When Sr4CoSbO8 in Cmmm is calculated with r2SCAN meta-GGA, the bulk modulus K is 114 GPa.